According to rev-vdW-DF2, TaTi4S6Se4 (space group P3m1) has a formation energy of -1.28 eV/atom.
At the TM level, NbCo3Al2 (space group P4/mmm) shows a volume of 12.1 Å³/atom.